Calculated properties

Calculations on a bilayer of α-In2Se3 (fourfold side down) on α-In2Se3 (fourfold side up) sliding from AcBbA BcCaB to AcBbA CaAbC stacking (at +4% biaxial strain, sites lettered from the bottom, anions in capitals) with optB86b-vdW (remark: the same calculation in r2SCAN+rVV10 missed its lab check; sensitive to the choice of valence shells) yield a domain wall (DW) width (shear type, Frenkel-Kontorova estimate) of 2.78 nm.